Calculated properties

Task: estimate the LAK result for IrMn (P4/mmm) (-1.5% uniaxial strain along [110]) (remark: doubtful).
Answer: largest spin moment on one atom 3.225 μB

Q: What does DFT-PBE give for AlSb (F-43m) (-1.5% biaxial strain in the (110) plane)?
A: The density is 4.184 g/cm³, the mean distance to the nearest neighbour is 2.668 Å, the shortest distance from Al to its first shell of neighbours is 2.668 Å, the longest distance from Al to its first shell of neighbours is 2.685 Å and the strain normal to the (110) plane is 0.936 %.
In the lab, unstrained AlSb (F-43m) shows a density of 4218 kg/m³, or 4.218 g/cm³ (298 K).

Task: estimate the DFT-PBEsol result for perovskite KMgF3 (Pm-3m) (-1.5% uniaxial strain along [110]).
Answer: static dielectric constant 6.6
In experiments on unstrained KMgF3 (Pm-3m), the static permittivity is 5.98.

Q: What does DFT-PBEsol give for orthorhombic NbW2Ga6 (C222, orthorhombic)?
A: The density is 10.54 g/cm³, the mean distance to the nearest neighbour is 2.615 Å, the lattice constant a is 4.895 Å, the lattice constant b is 8.446 Å, the lattice constant c is 6.695 Å and the mean distance from the Ga site to its 10 nearest neighbours is 2.751 Å.